## F3 Li1 V1 (Fddd)
r²SCAN+rVV10 results
net moment: 0.00 μB per atom

## Br5 Cs2 Mn1 (P4/mmm)
r2SCAN meta-GGA results
net moment: 0.00 μB per atom

## F1 O3 V2 (C2/m)
r²SCAN+U results
net moment: 0.50 μB per atom

## Al1 Cu3 Li2 (Pmmm)
r2SCAN meta-GGA results
net moment: 0.00 μB per atom

## H6 Mg1 Ru1 Y1 (F-43m)
r2SCAN meta-GGA results
net moment: 0.00 μB per atom

## Mg1 Ni2 O4 (I41/amd)
r²SCAN+U results
net moment: 0.29 μB per atom

## Cl6 Co1 Rh1 (C2)
r²SCAN+U results
net moment: 0.25 μB per atom

## La2I2Br (R-3m)
r²SCAN+rVV10 results
net moment: 0.00 μB per atom

## Br1 Eu1 O3 Ti1 (C2/m)
r2SCAN meta-GGA results
remark: the magnetic order is undecided
net moment: 1.00 μB per atom

## La1 Mn4 N8 Th3 (P4/mmm)
r2SCAN meta-GGA results
net moment: 0.00 μB per atom

## Cs2CrO4 (Cmcm)
r2SCAN meta-GGA results
net moment: 0.00 μB per atom

## Cr1 O2 (Pa-3)
r2SCAN meta-GGA results
net moment: 0.67 μB per atom
experimental value: Cr1 O2 (P42/mnm): saturation moment per atom = 0.677 μB (extrapolated to 0 K)

## CaSnN2 (Pna21)
r2SCAN meta-GGA results
net moment: 0.00 μB per atom

## Au1 Mg1 P1 (Pnma)
r2SCAN meta-GGA results
net moment: 0.00 μB per atom

## Ag1 Bi4 Li3 Mn4 (P-4m2)
r²SCAN+rVV10 results
net moment: 0.00 μB per atom

## Co3 Fe1 Lu1 Sc3 (R-3m)
r2SCAN meta-GGA results
net moment: 0.31 μB per atom

## Cu1 Pr1 S2 (P21/c)
r2SCAN meta-GGA results
remark: 4f moments left out
net moment: 0.00 μB per atom

## K6 Mn6 Ni5 O23 (P1)
r²SCAN+U results
remark: the magnetic order is undecided
net moment: 0.25 μB per atom

## MgSc2S4 thiospinel
r²SCAN+D3 results
net moment: 0.00 μB per atom

## Li1 Mn1 Mo2 O8 (P1)
r²SCAN+U results
net moment: 0.00 μB per atom

## Ag2 Ba1 Ge1 Se4 (I222)
DFT (PBE) results
net moment: 0.00 μB per atom

## As4 Fe2 Na4 Os1 (I-42m)
r²SCAN+rVV10 results
net moment: 0.00 μB per atom

## FeWO4 (Pc)
r²SCAN+U results
remark: the magnetic order is undecided
net moment: 0.67 μB per atom

## Al1 Ge1 H1 Sr1 (P-3m1)
r²SCANh results
net moment: 0.00 μB per atom

## NiBe (Pm-3m)
r2SCAN meta-GGA results
net moment: 0.00 μB per atom

## Ir1 Np1 Os1 (Imma)
DFT (PBE) results
net moment: 1.08 μB per atom

## Ge3As2 (C2/m)
r2SCAN meta-GGA results
net moment: 0.00 μB per atom

## FeSbO4 (I41md)
r²SCAN+rVV10 results
net moment: 0.00 μB per atom

## Mg3 Sc1 (Fm-3m)
r2SCAN meta-GGA results
net moment: 0.00 μB per atom

## Ir1 Na1 Se2 (P-3m1)
r²SCAN+rVV10 results
net moment: 0.00 μB per atom

## Cl3 Mn1 (R3)
r²SCAN+rVV10 results
net moment: 0.00 μB per atom

## Li3 O2 Tl1 (C2/m)
r²SCANh results
net moment: 0.00 μB per atom